* Mo2Se3Te (Pm), neutral vacant Se site (site 1 of 3), 24-site supercell: HSE06+D3(BJ) (remark: doubtful: the average over energy may be far from the value at the Fermi level itself, and can even change the other way) N(E) within ~0.4 eV of EF 0.206 states/eV per atom
* EuP2Ru2 (I4/mmm), neutral vacant Eu site, 25-site supercell: PBEsol N(E) within ~0.4 eV of EF 1.187 states/eV per atom, degree of spin polarisation around EF 71.05 %, M_tot per cell 27.06 μB, highest spin moment of any atom 6.668 μB
* CoPt3Cu2 (Pmm2), neutral Co vacancy, 36-atom cell: HSE06 N(E) within ~0.4 eV of EF 0.431 states/eV per atom, degree of spin polarisation around EF -11.72 %, M_tot per cell 15.18 μB, highest spin moment of any atom 2.449 μB
* MnPd2Pt (P4/mmm), Mn-site Co, site fraction 1/8: PBEsol N(E) within ~0.4 eV of EF 0.987 states/eV per atom, degree of spin polarisation around EF 7.25 %, M_tot per cell 33.57 μB, highest spin moment of any atom 3.849 μB